| Crystal | Space group | Case | Method | Remark | Seebeck coefficient S at T = 300 K and doping concentration 1e+18 cm⁻³ [uV/K] | Seebeck coefficient S at T = 300 K and doping concentration 1e+19 cm⁻³ [uV/K] | Seebeck coefficient S at T = 300 K and doping concentration 1e+20 cm⁻³ [uV/K] | Seebeck coefficient S at T = 300 K and doping concentration 1e+21 cm⁻³ [uV/K] |
|---|---|---|---|---|---|---|---|---|
| GaOSbSr | P6$_3$mc | conduction-band electrons | HSE06 + spin-orbit coupling | - | -524 | -328 | -149 | -44 |
| AgBiF4 | P4/mmm | holes | r2SCAN + spin-orbit coupling | The holes are so heavy that they may hop rather than move in bands, which the calculation assumes | 806 | 608 | 411 | 225 |
| ZnGa4As4S | R3m | holes | r2SCAN + spin-orbit coupling | The undoped crystal's own electrons and holes change the coefficient by 10 μV/K or more up to 10¹⁸ per cm³ at 900 K, and the second set's often at heavier doping and lower temperature too. Those values hang on the gap, and on giving electrons and holes the same relaxation time. r2SCAN usually makes a gap too narrow. HSE06 gives these bands a gap of 1.32 eV | 369 | 182 | 70 | 27 |
| Rb2NaRhF6 | Fm-3m | holes | r2SCAN + spin-orbit coupling | The holes are so heavy that they may hop rather than move in bands, which the calculation assumes | 812 | 614 | 415 | 213 |